First-principles data

1. monoclinic PbCdBr2I2 (C2/m, monoclinic), neutral bromine-on-iodine antisite (BrI), 36-atom supercell, elemental reference states: r2SCAN+D3(BJ) E_f -0.4 eV
2. rhombohedral ordered ZnS0.4Se0.2Te0.4 (R3m, rhombohedral), neutral zinc vacancy (VZn) (next to 3 S and 1 Se), 40-atom supercell, elemental reference states: r2SCAN+SOC (remark: doubtful: it includes the strain energy of another functional's geometry) E_f 3.2 eV